Relaxed structures from a DFT study of the reaction B(C2H5)3(g) → B(C2H5)2* + C2H5* (dissociative adsorption; B(C2H5)2 goes to the N rest atom and C2H5 to the Al adatom) at an adatom and the nearest rest atom (bare Al and bare N) on clean AlN(000-1)-2×2 with Al adatoms

They can include metastable forms and reference structures, such as a clean host or a free molecule. Learned potentials proposed many of the starting structures, and made any amorphous part.

A slab (Al51BC6H33N51), relaxed in r2SCAN+rVV10 with the first 45 atoms held:
142
Lattice="10.7519 0 0 -5.3759 9.3114 0 0 0 27.5" pbc="T T F"
H 0.842 0.057 6
H 2.317 0.795 6
H 7.594 2.252 6
H 6.218 3.161 6
H 7.692 3.899 6
H 2.218 5.356 6
H 0.842 6.265 6
H 2.317 7.003 6
H -3.158 8.459 6
N 1.792 0 6.337
N 7.168 3.104 6.337
N 1.792 6.208 6.337
H 7.168 0 6.707
H -0.896 1.552 6.707
H 4.48 1.552 6.707
H 1.792 3.104 6.707
H -0.896 4.656 6.707
H 4.48 4.656 6.707
H -3.584 6.208 6.707
H -0.896 7.76 6.707
H 4.48 7.76 6.707
Al 1.792 0 8.287
Al 7.168 0 8.287
Al -0.896 1.552 8.287
Al 4.48 1.552 8.287
Al 1.792 3.104 8.287
Al 7.168 3.104 8.287
Al -0.896 4.656 8.287
Al 4.48 4.656 8.287
Al -3.584 6.208 8.287
Al 1.792 6.208 8.287
Al -0.896 7.76 8.287
Al 4.48 7.76 8.287
N 3.584 0 8.875
N 8.96 0 8.875
N 0.896 1.552 8.875
N 6.272 1.552 8.875
N -1.792 3.104 8.875
N 3.584 3.104 8.875
N 0.896 4.656 8.875
N 6.272 4.656 8.875
N -1.792 6.208 8.875
N 3.584 6.208 8.875
N -4.48 7.76 8.875
N 0.896 7.76 8.875
Al 3.582 3.108 10.75
Al 8.958 0.002 10.758
Al 0.901 1.55 10.754
Al 6.278 1.553 10.758
Al 8.957 3.103 10.768
Al 0.898 4.656 10.767
Al 6.271 4.65 10.754
Al -1.791 6.208 10.758
Al 3.581 6.205 10.767
Al -4.476 7.762 10.768
Al 0.895 7.761 10.754
Al -1.796 9.307 10.759
N 4.481 1.55 11.335
N 4.48 7.759 11.346
N 1.794 0.012 11.394
N -0.881 1.554 11.374
N 1.792 3.094 11.389
N 7.158 3.106 11.393
N 4.49 4.649 11.39
N -0.894 4.654 11.358
N 1.783 6.219 11.378
N 7.162 6.194 11.371
N -0.887 7.767 11.39
N 1.779 9.307 11.392
Al 4.481 1.55 13.184
Al -0.895 4.655 13.234
Al 4.479 7.761 13.215
Al 1.789 0.019 13.285
Al -0.883 1.554 13.258
Al 1.786 3.085 13.278
Al 7.154 3.116 13.282
Al 4.499 4.651 13.281
Al 1.782 6.218 13.261
Al 7.164 6.194 13.254
Al -0.876 7.764 13.28
Al 1.776 9.298 13.284
N 8.956 0.008 13.802
N 3.6 3.068 13.847
N 8.954 3.097 13.815
N 0.907 4.653 13.822
N -1.794 6.217 13.813
N 3.578 6.204 13.798
N -4.474 7.756 13.796
N 3.607 0.031 13.854
N 6.232 1.554 13.858
N 0.888 1.555 14.01
N 6.28 4.661 14.003
N 0.899 7.751 14.015
Al 3.635 0.085 15.706
Al 6.168 1.552 15.711
Al 3.637 3.01 15.694
Al -1.746 3.193 15.675
Al 0.797 4.649 15.685
Al -1.736 6.124 15.673
Al 3.639 6.3 15.653
Al 6.168 7.757 15.65
Al 3.632 9.223 15.658
Al 0.881 1.543 15.984
Al 6.284 4.669 15.975
Al 0.903 7.751 15.992
N -0.896 4.656 16.235
N 4.481 7.762 16.224
N 4.363 4.661 16.349
N 7.227 0.107 16.389
N 9.724 1.55 16.439
N 7.221 2.995 16.419
N 1.865 3.201 16.421
N 1.867 6.09 16.446
N -3.52 6.32 16.432
N -1.018 7.767 16.421
N -3.525 9.196 16.366
N 4.475 1.552 16.54
Al 8.059 1.541 17.271
Al 2.728 4.643 17.266
Al -2.703 7.767 17.269
H 2.166 1.219 18.34
B 4.431 1.559 18.278
H 5.144 3.773 18.409
H 0.412 9.052 18.508
H 3.42 3.533 18.764
C 3.029 0.931 18.935
H 7.189 2.309 18.896
C 4.462 3.095 18.92
H -1.644 8.118 18.891
H 7.87 0.581 19.032
C 5.653 0.695 19.022
H -3.481 8.33 19.087
C 7.053 1.285 19.31
C -2.471 8.745 19.299
H 2.903 1.45 19.889
H 5.253 0.446 20.011
H 7.261 1.447 20.369
C 4.692 3.226 20.429
H -2.365 8.535 20.366
H 5.733 3.019 20.679
H 4.484 4.238 20.785
H 4.078 2.54 21.016

A slab (Al51BC6H33N51), relaxed in r2SCAN+rVV10 with the first 45 atoms held:
142
Lattice="10.7519 0 0 -5.3759 9.3114 0 0 0 27.5" pbc="T T F"
H 0.842 0.057 6
H 2.317 0.795 6
H 7.594 2.252 6
H 6.218 3.161 6
H 7.692 3.899 6
H 2.218 5.356 6
H 0.842 6.265 6
H 2.317 7.003 6
H -3.158 8.459 6
N 1.792 0 6.337
N 7.168 3.104 6.337
N 1.792 6.208 6.337
H 7.168 0 6.707
H -0.896 1.552 6.707
H 4.48 1.552 6.707
H 1.792 3.104 6.707
H -0.896 4.656 6.707
H 4.48 4.656 6.707
H -3.584 6.208 6.707
H -0.896 7.76 6.707
H 4.48 7.76 6.707
Al 1.792 0 8.287
Al 7.168 0 8.287
Al -0.896 1.552 8.287
Al 4.48 1.552 8.287
Al 1.792 3.104 8.287
Al 7.168 3.104 8.287
Al -0.896 4.656 8.287
Al 4.48 4.656 8.287
Al -3.584 6.208 8.287
Al 1.792 6.208 8.287
Al -0.896 7.76 8.287
Al 4.48 7.76 8.287
N 3.584 0 8.875
N 8.96 0 8.875
N 0.896 1.552 8.875
N 6.272 1.552 8.875
N -1.792 3.104 8.875
N 3.584 3.104 8.875
N 0.896 4.656 8.875
N 6.272 4.656 8.875
N -1.792 6.208 8.875
N 3.584 6.208 8.875
N -4.48 7.76 8.875
N 0.896 7.76 8.875
Al 6.273 4.655 10.75
Al 8.96 0.001 10.757
Al 0.896 1.55 10.751
Al 6.275 1.552 10.765
Al 3.582 3.105 10.756
Al 8.959 3.102 10.766
Al 0.898 4.657 10.765
Al -1.791 6.208 10.757
Al 3.581 6.207 10.766
Al -4.478 7.762 10.766
Al 0.897 7.757 10.751
Al -1.795 9.309 10.765
N 4.481 1.549 11.349
N 1.787 0.012 11.387
N -0.883 1.552 11.384
N 1.782 3.093 11.381
N 7.163 3.114 11.381
N -0.895 4.654 11.357
N 4.492 4.657 11.377
N 1.785 6.217 11.386
N 7.162 6.198 11.379
N -0.882 7.761 11.384
N 4.481 7.759 11.356
N 1.786 9.299 11.383
Al 4.481 1.55 13.217
Al -0.893 4.653 13.229
Al 4.477 7.762 13.227
Al 1.783 0.016 13.274
Al -0.881 1.551 13.272
Al 1.779 3.09 13.268
Al 7.162 3.117 13.264
Al 4.494 4.658 13.261
Al 1.783 6.22 13.273
Al 7.161 6.196 13.263
Al -0.876 7.76 13.271
Al 1.786 9.295 13.271
N 8.958 0.005 13.825
N 6.275 1.551 13.812
N 3.581 3.104 13.8
N 8.957 3.1 13.822
N 0.901 4.655 13.829
N -1.792 6.211 13.816
N 3.58 6.206 13.815
N -4.476 7.761 13.818
N -1.792 9.309 13.823
N 0.894 1.552 14.029
N 6.274 4.656 14.004
N 0.898 7.757 14.03
Al 3.635 3.016 15.648
Al 3.643 0.1 15.678
Al 6.174 1.551 15.664
Al -1.745 3.19 15.68
Al 0.795 4.651 15.691
Al -1.731 6.108 15.667
Al 3.638 6.296 15.672
Al 6.154 7.761 15.672
Al 3.631 9.225 15.687
Al 0.887 1.559 16.017
Al 6.267 4.65 15.971
Al 0.91 7.759 16.019
N 4.485 1.564 16.248
N -0.897 4.65 16.255
N 4.474 7.759 16.253
N 7.226 0.112 16.442
N 7.216 3.002 16.441
N 1.863 3.207 16.439
N 4.363 4.651 16.401
N -3.524 6.312 16.417
N -1.016 7.759 16.436
N -3.521 9.206 16.437
N 9.721 1.555 16.456
N 1.864 6.09 16.459
Al -2.689 7.752 17.235
Al 8.049 1.558 17.291
Al 2.717 4.639 17.27
H 4.707 2.454 18.253
H -2.009 4.779 18.549
H 6.281 5.343 18.818
H 6.994 1.124 18.986
H 8.387 2.342 19.14
H 4.075 4.904 19.086
H 2.772 3.618 19.185
C 4.819 2.86 19.285
B 6.332 3.242 19.379
C 7.377 2.033 19.499
C 3.773 3.948 19.541
C -2.452 5.028 19.519
C 6.806 4.723 19.559
H -2.249 6.091 19.704
H 4.591 1.983 19.905
H -1.902 4.481 20.293
H 6.369 5.054 20.518
H 3.614 4.171 20.599
C 7.587 1.613 20.967
H 8.299 0.792 21.053
H 6.641 1.291 21.403
H 7.961 2.454 21.552

A slab (Al51BC6H33N51), relaxed in r2SCAN+rVV10 with the first 45 atoms held:
142
Lattice="10.7519 0 0 -5.3759 9.3114 0 0 0 27.5" pbc="T T F"
H 0.842 0.057 6
H 2.317 0.795 6
H 7.594 2.252 6
H 6.218 3.161 6
H 7.692 3.899 6
H 2.218 5.356 6
H 0.842 6.265 6
H 2.317 7.003 6
H -3.158 8.459 6
N 1.792 0 6.337
N 7.168 3.104 6.337
N 1.792 6.208 6.337
H 7.168 0 6.707
H -0.896 1.552 6.707
H 4.48 1.552 6.707
H 1.792 3.104 6.707
H -0.896 4.656 6.707
H 4.48 4.656 6.707
H -3.584 6.208 6.707
H -0.896 7.76 6.707
H 4.48 7.76 6.707
Al 1.792 0 8.287
Al 7.168 0 8.287
Al -0.896 1.552 8.287
Al 4.48 1.552 8.287
Al 1.792 3.104 8.287
Al 7.168 3.104 8.287
Al -0.896 4.656 8.287
Al 4.48 4.656 8.287
Al -3.584 6.208 8.287
Al 1.792 6.208 8.287
Al -0.896 7.76 8.287
Al 4.48 7.76 8.287
N 3.584 0 8.875
N 8.96 0 8.875
N 0.896 1.552 8.875
N 6.272 1.552 8.875
N -1.792 3.104 8.875
N 3.584 3.104 8.875
N 0.896 4.656 8.875
N 6.272 4.656 8.875
N -1.792 6.208 8.875
N 3.584 6.208 8.875
N -4.48 7.76 8.875
N 0.896 7.76 8.875
Al 0.897 7.758 10.749
Al 3.584 0.001 10.769
Al 8.959 0.003 10.754
Al 0.895 1.549 10.75
Al 6.273 1.553 10.765
Al 3.586 3.102 10.757
Al 8.956 3.1 10.769
Al 0.898 4.657 10.764
Al 6.273 4.653 10.75
Al -1.794 6.209 10.754
Al 3.582 6.209 10.767
Al -4.479 7.762 10.765
N -0.897 4.655 11.346
N 1.786 0.011 11.383
N -0.884 1.547 11.389
N 4.487 1.551 11.369
N 1.786 3.091 11.373
N 7.158 3.111 11.39
N 4.494 4.657 11.375
N 1.784 6.22 11.382
N 7.159 6.197 11.379
N -0.882 7.76 11.379
N 4.479 7.766 11.358
N 1.786 9.302 11.384
Al 4.491 1.552 13.248
Al -0.897 4.654 13.214
Al 4.475 7.771 13.229
Al 1.783 0.017 13.267
Al -0.883 1.549 13.28
Al 1.786 3.087 13.256
Al 7.16 3.112 13.278
Al 4.501 4.655 13.258
Al 1.784 6.219 13.267
Al 7.156 6.194 13.265
Al -0.883 7.76 13.262
Al 1.784 9.299 13.265
N 3.582 3.113 13.811
N 8.959 3.103 13.802
N 0.898 4.649 13.796
N -1.795 6.212 13.808
N 3.588 6.207 13.79
N -4.479 7.763 13.817
N -1.797 9.305 13.809
N 8.939 0.005 13.86
N 6.294 1.539 13.863
N 0.9 1.553 14.02
N 6.273 4.655 14.021
N 0.896 7.769 14.023
Al 3.641 6.295 15.632
Al 3.635 0.099 15.657
Al 6.183 1.566 15.731
Al 3.633 3.027 15.668
Al -1.736 3.19 15.651
Al 0.792 4.645 15.651
Al -1.74 6.103 15.662
Al 6.158 7.763 15.671
Al 3.644 9.238 15.726
Al 0.893 1.566 16.009
Al 6.277 4.653 16.01
Al 0.879 7.718 15.984
N 4.474 1.559 16.211
N -0.892 4.649 16.229
N 4.472 7.753 16.246
N 1.853 6.089 16.345
N 9.736 1.566 16.413
N 7.253 3 16.443
N 1.86 3.225 16.442
N 4.359 4.666 16.422
N -3.523 6.316 16.426
N -1.023 7.755 16.413
N -3.523 9.206 16.43
N 7.206 0.084 16.667
Al -2.684 7.759 17.236
Al 2.691 4.698 17.257
Al 8.136 1.642 17.373
H 3.624 7.071 18.223
H 5.377 2.708 18.274
H 4.847 0.367 18.383
H 0.932 7.192 18.397
B 1.666 9.284 18.451
H 9.367 0.195 18.946
C 5.68 0.681 19.019
C 1.672 7.74 18.993
H 8.79 1.817 19.139
C 2.954 6.917 19.074
C 8.457 0.74 19.228
C 5.553 2.197 19.218
H 2.714 5.821 19.167
H 6.438 2.65 19.683
H 4.707 2.43 19.873
H 5.507 0.21 19.994
H 3.528 7.115 19.985
H 1.22 7.76 19.99
C 8.227 0.654 20.742
H 7.359 1.235 21.048
H 2.683 8.934 21.042
H 9.098 1.025 21.284
